| Formula | Space group | Functional | Result |
|---|---|---|---|
| cubic TiFeRhIn | F-43m | DFT-r2SCAN | electrons per atom (filled shells, Ti 3d) 2.8; band centre from the Fermi level (filled shells, Ti 3d) -1.88 eV; electrons per atom (filled shells, Fe 3d) 6.8; band centre from the Fermi level (filled shells, Fe 3d) -2.00 eV; electrons per atom (filled shells, Rh 4d) 8.4; band centre from the Fermi level (filled shells, Rh 4d) -2.79 eV |
| orthorhombic Ba2AlSnTe5 | Cmc21 | r2SCAN+rVV10 | electrons per atom (filled shells, Ba 5p) 6.0; band centre from the Fermi level (filled shells, Ba 5p) -13.21 eV; electrons per atom (filled shells, Al 3p) 1.8; electrons per atom (filled shells, Sn 5s) 1.7; band centre from the Fermi level (filled shells, Sn 5s) -6.42 eV; electrons per atom (filled shells, Sn 5p) 2.1 |
| tetragonal MgCu15Zn4 | P4/mmm | DFT-r2SCAN | electrons per atom (filled shells, Cu 3d) 9.8; band centre from the Fermi level (filled shells, Cu 3d) -3.23 eV; electrons per atom (filled shells, Zn 3d) 10; band centre from the Fermi level (filled shells, Zn 3d) -7.73 eV |
| monoclinic Rb2KInBr6 | P21/c | r2SCAN+rVV10 | electrons per atom (filled shells, Rb 4p) 6.0; band centre from the valence band top (filled shells, Rb 4p) -8.84 eV; electrons per atom (filled shells, K 3p) 6.0; band centre from the valence band top (filled shells, K 3p) -11.68 eV; electrons per atom (filled shells, In 5s) 0.9; band centre from the valence band top (filled shells, In 5s) -5.22 eV |
| C2H4Ba2F2O6S2 | P21/c | r2SCAN+rVV10 | electrons per atom (filled shells, O 2p) 4.9; band centre from the valence band top (filled shells, O 2p) -2.43 eV; electrons per atom (filled shells, S 3p) 1.5; band centre from the valence band top (filled shells, S 3p) -6.05 eV; electrons per atom (filled shells, F 2p) 5.8; band centre from the valence band top (filled shells, F 2p) -1.83 eV |
| Ca3(PO4)2 | P21/c | DFT-r2SCAN | electrons per atom (filled shells, P 3p) 1.0; band centre from the valence band top (filled shells, P 3p) -4.50 eV; electrons per atom (filled shells, O 2p) 5.2; band centre from the valence band top (filled shells, O 2p) -2.21 eV |
| cubic CaAu2Sn | Fm-3m | DFT-r2SCAN | electrons per atom (filled shells, Au 5d) 9.8; band centre from the Fermi level (filled shells, Au 5d) -4.59 eV; electrons per atom (filled shells, Sn 5s) 1.7; band centre from the Fermi level (filled shells, Sn 5s) -7.22 eV; electrons per atom (filled shells, Sn 5p) 3.2; band centre from the Fermi level (filled shells, Sn 5p) -3.17 eV |
| orthorhombic BaAuAs2 | Cmcm | r2SCAN+rVV10 | electrons per atom (filled shells, As 4p) 4.0; band centre from the Fermi level (filled shells, As 4p) -3.13 eV |